Calculated properties

Within r2SCAN, orthorhombic GaY4Te3 (Cmcm) is found to have a bulk modulus B of 63 GPa.

The (01-12) facet of trigonal Ga2Ni2Si (P-3m1) (slab: large) was studied in r2SCAN, where its E_ads of COOH (r2SCAN) equals -1.00 eV, its E_ads of HCOO (r2SCAN) equals -1.71 eV and its r2SCAN adsorption energy difference (COOH minus HCOO) equals 0.71 eV.

The (001) facet of orthorhombic Cu7V10Mg (Amm2) was studied in RPBE, where its energy of oxygen adsorption with the revised Perdew–Burke–Ernzerhof (RPBE) functional equals -0.58 eV, its ΔE_CO* (RPBE) equals -0.56 eV and its DFT-RPBE adsorption energy of atomic oxygen minus that of CO equals -0.01 eV.

Li11Zr24N36 (Pmmm) was studied in r2SCAN, where its density ρ equals 5.45 g/cm3, its cohesive energy (E_coh) equals 6.27 eV/atom and its density of states at the Fermi energy equals 0.113 per eV per atom.